{"formula": "La₂ScGaO₆", "sg": "P2₁/c", "case": "temperature: 300", "xc": "r²SCAN", "lattice thermal conductivity along the most conductive direction at 300 K (BTE, r2SCAN) [W/(m·K)]": 5.30, "mean κ_lat at 300 K with no phonon–isotope scattering (r2SCAN phonon BTE) [W/(m·K)]": 4.71, "relative weight of four-phonon processes in the scattering of heat-conducting phonons at 300 K (r2SCAN Boltzmann transport) [%]": 5.3, "mean free path above which phonons carry half of the heat at 300 K (Boltzmann transport, r²SCAN) [nm]": 61.4, "lattice thermal conductivity along the a axis at 300 K from the Boltzmann transport equation with r2SCAN [W/(m·K)]": 5.26, "lattice contribution to the thermal conductivity along b at 300 K (Boltzmann transport, r2SCAN meta-GGA) [W/(m·K)]": 4.01}